DFT results

Calculations on the band of the bend of OH bonded to B (mixed with the Si-O stretch of O bonded to B and Si; B-O stretch of O bonded to B and Si; the highest in wavenumber of 3 such; one mode per cell) at the reacting site before the step B-O-H* + Hf(NMe2)4 → B-O-Hf(NMe2)3* + HNMe2 (earlier: BCl3 binds at O-H and loses Cl as HCl, then H2O replaces the grafted group's Cl with OH, releasing HCl (twice)) on Q³ α-cristobalite SiO₂(101) surface (4.9 SiOH nm⁻²) (simulation cell of 1.6 nm²) with r2SCAN+rVV10 yield a portion of the band attributable to the stated motion of 38 %.
Calculations on the band of the skeletal bend at CH bonded to two C and two Mo (mixed with the skeletal bend at C bonded to two C, Mo and N; the higher in wavenumber of 2 such; one mode per cell) at the reacting site after the step aniline → NHPh* + H* (aniline dissociates at a bond to H) on pristine Mo(110) (simulation cell of 1.1 nm²) with r2SCAN+rVV10 (remark: the product may have lower forms) yield a portion of the band attributable to the stated motion of 27 %.